Formula; Symmetry; Method; Re(ε) at 633 nm; Imaginary part of the relative permittivity at 633 nm
AuCa; Cmcm, orthorhombic; r2SCAN; -5.7; 6.7
AuCaIn4; Cmcm, orthorhombic; r2SCAN; -16; 26